Calculations on a surface O atom (bonded to Si; accepting an H bond from N, accepting 2 H bonds from O; 0.3 Å below the adsorbate-free surface's top heavy atom) beside reacted N,N'-dimethyl-2,4-pentanediimine (enamine) (turned into C7H15N2 (with H from the slab, with no bond to the surface)) on SiO2(101) (α-cristobalite, single SiOH: 4.9 nm⁻²) (surface coverage 0.61 nm⁻²) with r2SCAN on r2SCAN+rVV10 geometries (remark: other products may be lower) yield a ground-state Bader charge of O of -1.54 e and an O Bader charge (core-hole state, incl. hole charge) of -0.86 e. Calculations on a complex of an Al atom occupying a Hf lattice site and an O vacancy in baddeleyite-type hafnia (net charge -1, at the O lattice position having 4 Hf atoms 2.14 to 2.25 Å away) with r2SCAN (remark: the vacancy's electrons may be shared out unevenly) yield a Bader charge of one O atom 3.0 Å from the defect center (higher value of the 2 types at that distance) of -1.30 e, a Bader effective charge of an individual O atom at a distance of 3.1 Å from the defect center of -1.30 e, a Bader effective charge of an individual O atom at a distance of 3.3 Å from the defect center of -1.31 e, a Bader effective charge of an individual Hf atom at a distance of 3.3 Å from the defect center of 2.64 e, an O Bader charge (mean of 2 atoms, 3.4 Å from defect centre) of -1.37 e and a Bader effective charge of an individual O atom at a distance of 4.2 Å from the defect center of -1.30 e.